[r2SCAN] a-InGaZnO (In:Ga:Zn = 5:1:6), O atom (bonded to 4 Zn; 3.45 Å from the defect) at interstitial H (charge -1; as a hydroxyl; nearest metals Zn at 2.3 Å, In at 2.6 Å, In at 2.8 Å, Zn at 2.9 Å and In at 2.9 Å) (remark: not checked against measurements; a learned potential made the glass; it may ionize in a larger cell; metals trap two of the electrons, and in HSE06 such forms are almost never as stable as charge +1; without the cell's charged background, about 0.2 eV higher per unit of positive charge; with the core hole its sign may differ): initial-state O 1s core-level binding energy shift relative to the O average in the defect-free film = 0.08 eV, initial-state oxygen 1s core-electron binding energy minus that of the same atom without the defect = -0.01 eV